Computed values

- MnRh2Se4 (space group C2/m): r2SCAN Mn-site bond length averaged over the 8 nearest neighbours 2.723 Å
- LuInCl₆ (space group C2/c): MACE-MPA-0+D3(BJ) (machine-learned potential) volume per atom 27.7 Å^3/atom
- CaLu₂O₄ (space group Fd3̄m): HSE06+BSE index of refraction n at a wavelength of 589 nm accounting for electron-hole attraction 1.993
- InGe₃O₆H₃ (space group R3m): r2SCAN crystallographic density Dx 3.865 g/cc, mean NN distance 1.407 Å, cell parameter a 11.44 Å, c-axis lattice parameter 4.912 Å, In-site bond length averaged over the 6 nearest neighbours 2.171 Å
- CuBSSe (space group Cc): TASK computed band gap Eg 2.00 eV
- Ba₄Mg₃Al (space group P4/mmm): PET-OMAD-S (machine-learned potential) bulk modulus B0 18 GPa
- Hg₂ZnO₃ (space group Cmc2₁): PBEsol bulk modulus B0 107 GPa
- rhombohedral lanthanum gallate: OFR2 average electron effective mass 0.50 m_0
- Sr2Ti2Sb2OF2 (space group I4/mmm), +2.25% biaxial strain in the (001) plane: r²SCAN+SOC volume per atom 20.0 Å^3/atom
- CoNi₅Al (space group I4mm): GAM DOS near EF (about ±0.2 eV) 1.272 states/eV per atom, spin polarization near the Fermi level -72.46 %, largest atomic spin magnetic moment 1.901 μ_B
- HfTi₃CrC₅ (space group R3m), biaxially strained by -0.75% in the (0001) plane: SCAN+rVV10 computed band gap Eg 0.00 eV
- VAl₂Fe (space group Cccm): PBEsol crystallographic density Dx 5.086 g/cc, mean NN distance 2.601 Å, cell parameter a 5.203 Å, lattice parameter b 7.737 Å, c-axis lattice parameter 5.215 Å
- TiTa₂ (space group P6₃/mmc): r²SCAN+rVV10 computed band gap Eg 0.00 eV
- ZrNbCN (space group Pmma): PBEsol+DMFT max. long-lived d moment (PM state) 0.027 μ_B, instantaneous d-shell moment (maximum over sites) 1.645 μ_B, quasiparticle mass enhancement 1.040
- orthorhombic dichromium boride, +4.5% [100] uniaxial strain, lateral dimensions fixed: r²SCAN+rVV10 (remark: doubtful: the average over energy may be far from the value at the Fermi level itself, and can even change the other way) DOS near EF (about ±0.4 eV) 0.779 states/eV per atom
- Li₂HgSiSe₃Te (space group P1), P1 ordered phase, 50% dissimilar pairs: PBEsol volume per atom 25.2 Å^3/atom
- C₆H₁₈Cr₂N₁₂ (space group R3̄): vdW-DF-C09 total magnetic moment per atom 0.16 μB per atom
- Ga3B3As4Bi2 (space group P3m1): r2SCAN volume per atom 20.6 Å^3/atom
- epsilon-dititanium nitride, biaxially strained by +1.2% in the (100) plane: PBEsol DOS near EF (about ±0.2 eV) 0.487 states/eV per atom, ΔE vs. the undeformed cell 3.890 meV atom⁻¹, average in-plane stress (σxx + σyy)/2 (tensile > 0) 4.317 GPa
- Sr2FeNbO6 (space group C2/m), +2.4% uniaxial strain along [010], other dimensions held: MS-PBEl (remark: not the ground state) computed band gap Eg 0.00 eV [measured: unstrained Sr2FeNbO6 (cubic double perovskite, Fm-3m): band gap 2.06 eV]
- Y₂SnTe₄ (space group Cm), at 2 GPa: PBEsol (remark: doubtful: the gap is so narrow that the bands may be inverted) average electron effective mass 0.28 m_0
- RbLaS₂ (space group R3̄m): PBEsol+D3 second-order elastic constant C13 23.72 GPa, second-order elastic constant C33 64.68 GPa, second-order elastic constant C44 22.38 GPa, Poisson's ratio (Hill) 0.257, longitudinal sound speed in the polycrystalline material 4.202 km/s, transverse elastic wave velocity in the polycrystal 2.402 km/s
- BaCu3O4 (space group Cmmm), +1.5% uniaxial strain along [001]: r²SCAN-L (remark: doubtful) total magnetic moment per atom 0.12 μB per atom
- C10H10Br2O2 (space group Cc), at 2 GPa: r²SCAN+D3(BJ) computed band gap Eg 1.68 eV
- Ag3RuF7 (space group Cm): HSE06 computed band gap Eg 1.96 eV
- Ti₂VS₄Te₂ (space group P3m1): optPBE-vdW total magnetic moment per atom 0.11 μB per atom
- In₂Al₄N₅Sb (space group P3m1): PBEsol volume per atom 14.3 Å^3/atom
- BaCo₂Si (space group P6₃/mmc): PBEsol mean NN distance 2.497 Å, cell parameter a 4.029 Å, Co-site bond length averaged over the 6 nearest neighbours 2.350 Å
- Li₂ThBi₂ (space group P3̄m1): HSE06 average electron effective mass 0.34 m_0
- Sn₄GeSiC₂ (space group Pm), +1.5% [100] uniaxial strain: r2SCAN d_max from Sn to its first coordination shell 2.898 Å, average lateral strain -0.432 %
- GdOH (space group R3̄m): r²SCAN+SOC average electron effective mass 0.71 m_0
- YIrAl (space group P6̄2m): SevenNet-l3i5 (machine-learned potential) modulus of rigidity (Hill average) 20.42 GPa, VRH Young's modulus 58.01 GPa, second-order elastic constant C11 138.6 GPa, second-order elastic constant C12 103.7 GPa, second-order elastic constant C13 115.0 GPa, second-order elastic constant C33 155.7 GPa